DFT results

quartz (silica) (P3₂21, No. 154), Au atom occupying a Si lattice site, charge -2, spin 1/2, about C1 symmetry, nucleus: O with 1 Si at 1.56 Å and 1 Au at 2.22 Å, 2.22 Å from the atom with the most spin | HSE06 | ¹⁷O A_iso -83.8 MHz | A_dip(¹⁷O) (A∥ = A_iso + 2A_dip) -25.0 MHz | spin-up minus spin-down electron count in the atom's Voronoi cell 0.150 electrons | l = 0 projected spin population in the atom's PAW sphere 0.011 electrons | PAW-sphere p spin population of the atom 0.130 electrons
hydrogenated amorphous silicon carbonitride (SiCN:H) with 39% H (modelled as Si36N22C28H54), reaction Si-H + HBr → Si-Br + H2 of one molecule with one Si-H bond, at one 1.5 Å bond picked for a low transition state, with the attacked Si bonded to 1 H, 1 N and 2 C, and the leaving H to 1 Si | r²SCAN on r²SCAN+rVV10 geometries (remark: barely checked against measurements; the glass is a bond-switching model; probably about 0.2 eV too low, to judge by coupled cluster on molecules; the highest of 2 saddles) | transition-state energy relative to the gas-phase molecule and pristine glass 0.63 eV | energy barrier relative to the most stable pre-reaction complex at the bond 0.71 eV
Cu(111) (clean surface), reaction Mo(CO)6 → Mo(CO)5* + CO*, simulation cell cross-section 0.88 nm² | rev-vdW-DF2//r²SCAN+rVV10 (remark: not checked against measurements) | energy of the adsorbed products relative to the separated reactants -1.13 eV
*MoO(OH)Br₂ + *H → *MoOBr₂ + *H₂O on Mo(110) | optB88-vdW//rev-vdW-DF2 (remark: the same calculation in rev-vdW-DF2 missed its lab check; only an estimate, as no saddle converged; further bonds break past the saddle; the top lies below the separated reactants or products) | ETS − EIS, with the reactants adsorbed separately as the initial state 1.33 eV
gaseous Sb(CF3)2, name: bis(trifluoromethyl)antimony | ωB97X-D3(BJ) | distance from central Sb to ligand C 2.204 Å | ∠C–Sb–C 92 deg
gas-phase dissociation SnCl4(OMe2)⁻ (in loosely held pieces) → SnCl3(OMe2) + Cl⁻ | ωB97M-V//ωB97X-D3(BJ) (remark: not checked against measurements) | ΔE_diss(0 K) 2.17 eV
amorphous indium gallium zinc oxide with an atomic ratio of In:Ga:Zn = 1:2:1, Zn atom (bonded to 4 O; to 5 O without the defect; 2.43 Å from the defect) at interstitial H (charge +1; as a hydroxyl; nearest metals Zn at 2.4 Å, In at 2.6 Å, In at 2.6 Å, Ga at 2.9 Å and Ga at 3.0 Å) | r2SCAN (remark: not checked against measurements; a learned potential made the glass; without the cell's charged background, about 0.2 eV higher per unit of positive charge; with the core hole its sign may differ) | Zn 1s binding energy shift without final-state effects, relative to the Zn average in the defect-free film 0.20 eV | initial-state Zn 1s core-level binding energy shift relative to the same atom in the defect-free structure 0.32 eV
diamond-cubic germanium, substitutional Rh atom, defects of charge -1 at 1 × 10²⁰ cm⁻³, no scattering by free electrons or holes | HSE06 (partly with r²SCAN force constants) + T-matrix and Boltzmann transport (remark: the same calculation in r2SCAN missed its lab check on dopants that give free carriers; rough, as its electronic state depends on the k-points; rough, as an atom is too loosely held to be harmonic; the force constants are rough) | ⟨τph-def⁻¹⟩ at 0.5 THz 9.4 ns⁻¹ | ⟨τph-def⁻¹⟩ at 1 THz 180 ns⁻¹ | ⟨τph-def⁻¹⟩ at 1.5 THz 27 ns⁻¹ | ⟨τph-def⁻¹⟩ at 2 THz 58 ns⁻¹ | ⟨τph-def⁻¹⟩ at 3 THz 71 ns⁻¹ | ⟨τph-def⁻¹⟩ at 4 THz 22 ns⁻¹
adsorbate-free W(110) surface, ordered monolayer of the phosphonic acid C6H6F9O3P (R-PO(OH)2 → RPO3H* + ½ H2, R = 1H,1H,2H,2H-perfluorohexyl), coverage 2.36 molecules nm⁻², 1 per surface cell | rev-vdW-DF2 (remark: this kind of calculation missed its lab check; such tilts were far too large) | cant angle of the chains from the surface normal 65 deg
In₂O₃ (amorphous), In atom (with a share of the trapped electrons; neighbours O at 2.09, 2.14, 2.14 and 2.28 Å; nearest metal In at 3.08 Å; 1.81 Å from the defect) at an O vacancy holding one H (charge -1; as H on metal; the missing O was bonded to 3 In; nearest metals In at 1.8 Å, In at 1.9 Å, In at 2.2 Å, In at 3.5 Å and In at 3.5 Å) | r2SCAN (remark: a learned potential made the glass; it may ionize in a larger cell; metals trap two of the electrons, and in HSE06 such forms are almost never as stable as charge +1) | excess s-electron population in the atomic sphere over that of the same atom in the absence of the defect 0.05
coincidence interface of Al3Sc(111) with Ti-terminated TiN(111), lattices matched 1:4 by surface cells, in-plane rotation 0°, TiN lattice strained to fit by -3.4% and -3.4% | PBEsol (remark: the same calculation in r2SCAN missed its lab check; an idealized interface; the partner is strained, as a thick film wouldn't be; its electronic or magnetic state is unsure) | adhesion energy 4.09 J/m2
stepped 4H-SiC(000-1) surface with bilayer steps, H-terminated except at the reaction site, reaction H2(g) + Cl* → H* + HCl(g) (exchange with a surface group; the two bonds swap partners) at a surface Si atom at a step's edge, adjacent Si-H group, surface supercell of 2.62 nm² | HSE06-D3(BJ)//r²SCAN+rVV10 (remark: not checked against measurements) | energy barrier measured from the adsorbed state 2.56 eV | relative energy of the transition state (zero = separated reactants) 2.50 eV | Ea,rev (from adsorbed products) 1.83 eV
NH3 adsorbed on amorphous Si3N4 with 4.3 NH2 and 4.3 NH per nm², coverage 0.86 per nm², intact | RPA+rSE@PBEsol//r²SCAN+rVV10 (remark: not checked against measurements; one small patch, and a learned potential made the glass; the surface is metastable, as it has a lower form) | adsorption energy, negative when adsorption is favourable -0.59 eV
polar orthorhombic (Pca21) Hf0.5Zr0.5O2 with Ta on 3.12% of the cation sites and N on 1.56% of the anion sites, stress-free, one quasi-random Zr16Hf15TaO63N cell | r²SCAN+rVV10 | mean Ta charge state from Bader partitioning, positive for electron loss 2.96 e | mean Hf charge state from Bader partitioning, positive for electron loss 2.73 e | mean Zr charge state from Bader partitioning, positive for electron loss 2.69 e | mean O charge state from Bader partitioning, positive for electron loss -1.35 e | mean N charge state from Bader partitioning, positive for electron loss -1.64 e
InGaZnO₄ (amorphous), O atom (bonded to 2 In and 2 Zn; 2.69 Å from the defect) at an O vacancy holding one H (charge -1; as H on metal; the missing O was bonded to 1 In and 2 Ga; nearest metals Ga at 1.5 Å, Zn at 1.6 Å, Zn at 2.3 Å, Ga at 2.5 Å and Ga at 3.0 Å) | r2SCAN (remark: not checked against measurements; a learned potential made the glass; metals trap two of the electrons, and in HSE06 such forms are almost never as stable as charge +1; without the cell's charged background, about 0.2 eV higher per unit of positive charge; with the core hole its sign may differ) | O 1s binding energy shift without final-state effects, relative to the O average in the defect-free film 0.21 eV | initial-state O 1s core-level binding energy shift relative to the same atom in the defect-free structure 0.12 eV
CH₃CHCHC(CH₃)O adsorbed on RhAl(110) exposing both Al and Rh atoms | rev-vdW-DF2 (remark: this method missed its lab check on binding energies) | Gibbs free energy change on adsorption (harmonic) at 200 °C and 10 Pa -0.26 eV | Gibbs free energy change on adsorption (harmonic) at 300 °C and 10 Pa 0.05 eV | Gibbs free energy change on adsorption (harmonic) at 400 °C and 10 Pa 0.35 eV